{"compound": "cubic diamond (C)", "system": "Mn on C's site, charge -1, no free-carrier scattering, 1e20 defects/cm³", "method": "PBEsol (partly with r²SCAN force constants) + T-matrix and Boltzmann transport", "remark": "the same calculation in r2SCAN missed its lab check on dopants that give free carriers; from a small supercell, whose images affect the defect strongly", "avg. phonon-defect scattering rate (ΔM only, f = 4 THz) [ns⁻¹]": 0.73, "avg. phonon-defect scattering rate (ΔM only, f = 6 THz) [ns⁻¹]": 5.4, "avg. phonon-defect scattering rate (ΔM only, f = 8 THz) [ns⁻¹]": 35, "avg. phonon-defect scattering rate (ΔM only, f = 12 THz) [ns⁻¹]": 330, "avg. phonon-defect scattering rate (ΔM only, f = 16 THz) [ns⁻¹]": 84, "avg. phonon-defect scattering rate (ΔM only, f = 24 THz) [ns⁻¹]": 76}
{"compound": "zincblende GeSi", "system": "Zr(Si) center, ordered host, charge-neutral defect with zirconium relaxed off-center, defect density 1E20/cm³", "method": "PBEsol (partly with r²SCAN force constants) + T-matrix and Boltzmann transport", "remark": "the same calculation in r2SCAN missed its lab check; from a small supercell, whose images affect the defect strongly; the real, disordered material conducts heat much less well", "avg. phonon-defect scattering rate (ΔM only, f = 0.5 THz) [ns⁻¹]": 0.0094, "avg. phonon-defect scattering rate (ΔM only, f = 1 THz) [ns⁻¹]": 0.18, "avg. phonon-defect scattering rate (ΔM only, f = 1.5 THz) [ns⁻¹]": 1.4, "avg. phonon-defect scattering rate (ΔM only, f = 2 THz) [ns⁻¹]": 14, "avg. phonon-defect scattering rate (ΔM only, f = 3 THz) [ns⁻¹]": 23, "avg. phonon-defect scattering rate (ΔM only, f = 4 THz) [ns⁻¹]": 16}
{"compound": "3C-SiC", "system": "Zn(Si) center, defect conc. 1E20/cm³, zero charge, 2 unpaired e⁻", "method": "r²SCAN + T-matrix and Boltzmann transport", "remark": "this method missed its lab check; leaves out scattering by the defect's spin or reorientation; rough, as its spin state depends on the k-points", "avg. phonon-defect scattering rate (ΔM only, f = 2 THz) [ns⁻¹]": 0.13, "avg. phonon-defect scattering rate (ΔM only, f = 3 THz) [ns⁻¹]": 0.81, "avg. phonon-defect scattering rate (ΔM only, f = 4 THz) [ns⁻¹]": 3.6, "avg. phonon-defect scattering rate (ΔM only, f = 6 THz) [ns⁻¹]": 56, "avg. phonon-defect scattering rate (ΔM only, f = 8 THz) [ns⁻¹]": 120, "avg. phonon-defect scattering rate (ΔM only, f = 12 THz) [ns⁻¹]": 47}
{"compound": "magnesium oxide (MgO)", "system": "C(Mg) center, 1×10²⁰ cm⁻³ defects in the +2 charge state, C displaced from the lattice site on relaxation, without phonon–carrier scattering", "method": "r²SCAN + T-matrix and Boltzmann transport", "remark": "this method missed its lab check on dopants that give free carriers", "avg. phonon-defect scattering rate (ΔM only, f = 2 THz) [ns⁻¹]": 0.022, "avg. phonon-defect scattering rate (ΔM only, f = 3 THz) [ns⁻¹]": 0.11, "avg. phonon-defect scattering rate (ΔM only, f = 4 THz) [ns⁻¹]": 0.36, "avg. phonon-defect scattering rate (ΔM only, f = 6 THz) [ns⁻¹]": 1.9, "avg. phonon-defect scattering rate (ΔM only, f = 8 THz) [ns⁻¹]": 8.3, "avg. phonon-defect scattering rate (ΔM only, f = 12 THz) [ns⁻¹]": 14}
{"compound": "gallium nitride (GaN)", "system": "Ta(Ga) center, 1E20 defects/cc, defect charge +2, free-carrier scattering off", "method": "HSE06 (partly with r²SCAN force constants) + T-matrix and Boltzmann transport", "remark": "the same calculation in r2SCAN missed its lab check on dopants that give free carriers; from a small supercell, whose images affect the defect strongly", "avg. phonon-defect scattering rate (ΔM only, f = 1 THz) [ns⁻¹]": 0.12, "avg. phonon-defect scattering rate (ΔM only, f = 1.5 THz) [ns⁻¹]": 0.77, "avg. phonon-defect scattering rate (ΔM only, f = 2 THz) [ns⁻¹]": 3.4, "avg. phonon-defect scattering rate (ΔM only, f = 3 THz) [ns⁻¹]": 60, "avg. phonon-defect scattering rate (ΔM only, f = 4 THz) [ns⁻¹]": 92, "avg. phonon-defect scattering rate (ΔM only, f = 6 THz) [ns⁻¹]": 33}
{"compound": "β-Ga2O3", "system": "C(Ga) center, tetrahedral Ga site, +1 charge state, off-center C, free-carrier scattering neglected, defect concentration 1 × 10²⁰ cm⁻³", "method": "PBEsol (partly with r²SCAN force constants) + T-matrix and Boltzmann transport", "remark": "the same calculation in r2SCAN missed its lab check on dopants that give free carriers; the longest shear waves are probably too slow", "avg. phonon-defect scattering rate (ΔM only, f = 1 THz) [ns⁻¹]": 0.059}
{"compound": "aluminum nitride (AlN)", "system": "Au(Al) center, 1E20 defects/cc, defect charge -2, free-carrier scattering off", "method": "HSE06 (partly with r²SCAN force constants) + T-matrix and Boltzmann transport", "remark": "the same calculation in r2SCAN missed its lab check on dopants that give free carriers; from a small supercell, whose images affect the defect strongly", "avg. phonon-defect scattering rate (ΔM only, f = 2 THz) [ns⁻¹]": 9.3, "avg. phonon-defect scattering rate (ΔM only, f = 3 THz) [ns⁻¹]": 200, "avg. phonon-defect scattering rate (ΔM only, f = 4 THz) [ns⁻¹]": 490, "avg. phonon-defect scattering rate (ΔM only, f = 6 THz) [ns⁻¹]": 82, "avg. phonon-defect scattering rate (ΔM only, f = 8 THz) [ns⁻¹]": 57, "avg. phonon-defect scattering rate (ΔM only, f = 12 THz) [ns⁻¹]": 77}
{"compound": "β-Si3N4", "system": "vanadium incorporated on the silicon sublattice, q = -1, S = 2/2, without phonon–carrier scattering, n_def = 1×10²⁰ cm⁻³", "method": "r²SCAN + T-matrix and Boltzmann transport", "remark": "this method missed its lab check on dopants that give free carriers; leaves out scattering by the defect's spin or reorientation; this method makes the pure crystal's conductivity far too high", "avg. phonon-defect scattering rate (ΔM only, f = 2 THz) [ns⁻¹]": 0.091, "avg. phonon-defect scattering rate (ΔM only, f = 3 THz) [ns⁻¹]": 0.68, "avg. phonon-defect scattering rate (ΔM only, f = 4 THz) [ns⁻¹]": 1.9, "avg. phonon-defect scattering rate (ΔM only, f = 6 THz) [ns⁻¹]": 18, "avg. phonon-defect scattering rate (ΔM only, f = 8 THz) [ns⁻¹]": 35, "avg. phonon-defect scattering rate (ΔM only, f = 12 THz) [ns⁻¹]": 28}
{"compound": "zinc oxide (ZnO)", "system": "Be(Zn) center, neutral, defect concentration 1 × 10²⁰ cm⁻³", "method": "r²SCAN + T-matrix and Boltzmann transport", "remark": "this method missed its lab check; the longest shear waves are probably too slow", "avg. phonon-defect scattering rate (ΔM only, f = 0.5 THz) [ns⁻¹]": 0.0089, "avg. phonon-defect scattering rate (ΔM only, f = 1 THz) [ns⁻¹]": 0.12}
{"compound": "zinc-blende GaAs", "space_group": "F-43m", "system": "Na on Ga's site, charge -2, no free-carrier scattering, 1e20 defects/cm³", "method": "r²SCAN + T-matrix and Boltzmann transport", "remark": "this method missed its lab check on dopants that give free carriers", "avg. phonon-defect scattering rate (ΔM only, f = 0.5 THz) [ns⁻¹]": 0.0048, "avg. phonon-defect scattering rate (ΔM only, f = 1 THz) [ns⁻¹]": 0.086, "avg. phonon-defect scattering rate (ΔM only, f = 1.5 THz) [ns⁻¹]": 0.56, "avg. phonon-defect scattering rate (ΔM only, f = 2 THz) [ns⁻¹]": 3.4, "avg. phonon-defect scattering rate (ΔM only, f = 3 THz) [ns⁻¹]": 25, "avg. phonon-defect scattering rate (ΔM only, f = 4 THz) [ns⁻¹]": 5.6}
{"compound": "zinc-blende GaP", "space_group": "F-43m", "system": "B on P's site, charge -2, no free-carrier scattering, 1e20 defects/cm³", "method": "HSE06 (partly with r²SCAN force constants) + T-matrix and Boltzmann transport", "remark": "the same calculation in r2SCAN missed its lab check on dopants that give free carriers", "avg. phonon-defect scattering rate (ΔM only, f = 0.5 THz) [ns⁻¹]": 0.00072, "avg. phonon-defect scattering rate (ΔM only, f = 1 THz) [ns⁻¹]": 0.012, "avg. phonon-defect scattering rate (ΔM only, f = 1.5 THz) [ns⁻¹]": 0.067, "avg. phonon-defect scattering rate (ΔM only, f = 2 THz) [ns⁻¹]": 0.25, "avg. phonon-defect scattering rate (ΔM only, f = 3 THz) [ns⁻¹]": 2.4}